Q: What does hybrid DFT (HSE06) give for a Nb_Ga center in zinc-blende gallium phosphide (ground-state configuration in each charge state) (remark: the spin is unsure; a charge isn't stable at this strain; not checked against measurements)?
A: The ΔEf at +2% biaxial strain in the (001) plane, lowest-energy defect orientation, q = -1, EF = E_VBM is -280 meV.